orthorhombic potassium barium tantalum oxide (KBa2TaO5) (Immm) by r²SCAN+D3(BJ)-ATM → mean electronic relative permittivity 3.825, long-wavelength refractive index (mean over directions) 1.956
rhombohedral lead cadmium telluride (PbCd5Te6) (R3) by DFT (PBEsol) (remark: doubtful) → mean electronic relative permittivity 8.876, long-wavelength refractive index (mean over directions) 2.979